Computed values

| formula | symmetry | method | result |
|---|---|---|---|
| ordered Ba0.25Sr0.75O2 | Pmm2, No. 25 | DFT (PBEsol) | mean distance from Ba to its 8 nearest neighbours 2.616 Å |
| BaSrAgCuO4 | Pmmm | DFT (PBEsol) | mean distance from Ba to its 8 nearest neighbours 2.747 Å |
| BaSr2Y3Ag3In3 | Imm2 | DFT (PBEsol) | mean distance from Ba to its 8 nearest neighbours 3.394 Å |
| ordered Ba0.5Sr0.5AgAuSnSe4 | P2, No. 3 | HSE06 hybrid DFT | mean distance from Ba to its 8 nearest neighbours 3.522 Å; mean distance from Sr to its 8 nearest neighbours 3.425 Å |
| ordered Ba1.5Sr0.5CuSi2O7 | Cm, No. 8 | HSE06 hybrid DFT | mean distance from Ba to its 8 nearest neighbours 2.811 Å; mean distance from Sr to its 8 nearest neighbours 2.700 Å |
| BaSrNiH4 | Cmcm, No. 63 | HSE06 hybrid DFT | mean distance from Ba to its 8 nearest neighbours 2.689 Å |